Simulation summary

a-InGaZnO4 at a low density of 5.53 g/cm³, O atom (bonded to 1 In and 2 Ga; to 2 In and 2 Ga without the defect; 3.68 Å from the defect) at an O vacancy (charge 0; the missing O was bonded to 2 In and 1 Zn; nearest metals In at 1.6 Å, In at 1.9 Å, Zn at 3.4 Å, Zn at 3.4 Å and Zn at 3.5 Å) by HSE06 on r2SCAN geometries (remark: such values missed their lab check; a learned potential made the glass) -> ¹⁷O C_Q 2.94 MHz